Be2Si2PAs3 [C2] by DD-r2SCANH -> threshold energy for strong absorption (10 per micrometer) 3.482 eV, R at 589 nm 28.19 %, real refractive index (589 nm) 3.264, extinction coefficient κ (λ = 589 nm) 0.001, real refractive index (193 nm) 2.080, extinction coefficient κ (λ = 193 nm) 3.020